{"compound": "wurtzite-stannite CdGeLi2S4", "method": "r²SCAN", "mass density [g/cm^3]": 3.18, "E_compound − E_competing phases [meV/atom]": -10, "E_coh [eV per atom]": 3.49}
{"compound": "marcasite-type OsTe2", "system": "(101) face", "method": "r²SCAN", "surface energy per unit area [J/m^2]": 0.91}
{"compound": "BrClF2Pb2", "space_group": "P4mm, No. 99", "method": "HSE", "calculated band gap [eV]": 4.02}
{"compound": "defect chalcopyrite Ga2S4Zn", "system": "(102) face", "method": "r2SCAN+rVV10", "surface energy per unit area [J/m^2]": 0.80}
{"compound": "CdMg2S2Se", "space_group": "Cmc2_1, No. 36", "method": "r²SCAN", "bulk elastic modulus [GPa]": 56}
{"compound": "AlCd2SbTe2", "space_group": "P3m1, No. 156", "method": "r2SCAN+rVV10", "calculated band gap [eV]": 1.31}
{"compound": "Al3Rh2Sr", "space_group": "P6/mmm, No. 191", "system": "(20-21) face", "method": "the study of adsorption in HSE06+D4 (starting from r2SCAN's structures)", "H* adsorption energy ΔE_ads (hybrid DFT, HSE06+D4) [eV]": -0.64, "S* adsorption energy ΔE_ads (hybrid DFT, HSE06+D4) [eV]": -2.863, "HSE06-D4 adsorption energy of H relative to that of S [eV]": 2.22}
{"compound": "Y16CrMo15O48", "space_group": "P-1", "system": "(112) surface", "method": "r2SCAN+U", "surface energy per unit area [J/m^2]": 1.61}
{"compound": "CsTl3Bi2", "space_group": "P6/mmm", "method": "r2SCAN+rVV10", "cell volume per atom [A^3/atom]": 36.3}
{"compound": "Pd2PtTi2", "space_group": "Cmcm, No. 63", "system": "(001) face", "method": "r2SCAN+rVV10", "surface energy per unit area [J/m^2]": 1.97}
{"compound": "MgO2Sr", "space_group": "P3_121, No. 152", "method": "r²SCAN", "mass density [g/cm^3]": 3.91, "E_compound − E_competing phases [meV/atom]": 127, "E_coh [eV per atom]": 5.14}
{"compound": "B2CaO4", "space_group": "P2_1/c, No. 14", "method": "r²SCAN", "mass density [g/cm^3]": 3.33, "E_compound − E_competing phases [meV/atom]": 28, "E_coh [eV per atom]": 6.60, "expt.": "B2CaO4 (calciborite, Pccn): density = 2.88 g/cm³ (directly measured, natural mineral)"}
{"compound": "CFe2ScSi", "space_group": "Cmcm, No. 63", "method": "r²SCAN", "formation energy [eV per atom]": -0.42}
{"compound": "ordered CsSe0.5S0.5", "space_group": "P2_1/c, No. 14", "method": "r2SCAN+rVV10", "cell volume per atom [A^3/atom]": 39.4}
{"compound": "ordered Cd0.5Zn0.5Te0.5Se0.5", "space_group": "R3m, No. 160", "method": "r2SCAN+rVV10", "mass density [g/cm^3]": 5.65, "E_compound − E_competing phases [meV/atom]": 105, "E_coh [eV per atom]": 2.62}
{"compound": "Ca2O6SnTi", "space_group": "P2_1/c, No. 14", "method": "HSE", "calculated lowest direct bandgap [eV]": 4.12, "calculated E_gap with SO coupling [eV]": 4.07, "mass density [g/cm^3]": 4.86, "E_compound − E_competing phases [meV/atom]": 10}
{"compound": "In2O6SnZn", "space_group": "Ibca, No. 73", "system": "elements: metals", "method": "r²SCAN", "lowest antisite pair formation energy [eV]": 0.15}
{"compound": "nickeline (AsNi)", "system": "(10-10) face, treated as non-magnetic", "method": "r²SCAN", "work function [eV]": 4.93}
{"compound": "Ba2GaZn", "space_group": "P2_1/m, No. 11", "system": "point defect N_i", "method": "r²SCAN", "E_bind (single N interstitial) [eV]": 0.90, "ΔV on adding one N atom [Å^3]": 10.7, "change in the cell's net magnetic moment due to a single nitrogen interstitial [Bohr magnetons]": -5.05}
{"compound": "CdCu2Se4Si", "space_group": "Pmn2_1, No. 31", "method": "r2SCAN+rVV10, averaged at 300 K", "avg. mh* [m_0]": 0.80}
{"compound": "Mg4TeSe2S", "space_group": "P-4m2", "system": "(114) surface", "method": "r2SCAN+rVV10", "IP [eV]": 6.01}
{"compound": "AlB2-type B2Zr", "system": "point defect H_i", "method": "r²SCAN", "remark": "in a cell of 18 atoms", "E_bind (single H interstitial) [eV]": -1.54, "ΔV on adding one H atom [Å^3]": 2.2}
{"compound": "Sc2Te5O13", "space_group": "P-1", "method": "r2SCAN+D4", "mass density [g/cm^3]": 5.51, "E_compound − E_competing phases [meV/atom]": -10}
{"compound": "C7Nb10", "space_group": "C2/m, No. 12", "system": "(130) face", "method": "LDA", "work function [eV]": 3.60}